1. F on O's site in amorphous InGaZnO4 of low density (4.75 g/cm³), at an O site originally bonded to Ga at 1.82 Å, In at 2.15 Å, In at 2.16 Å: DD-PBE0 (remark: a learned potential made the glass; not checked against measurements; one site in one model; includes a lasting rearrangement of the glass) transition level below conduction band (+1/-1) 0.48 eV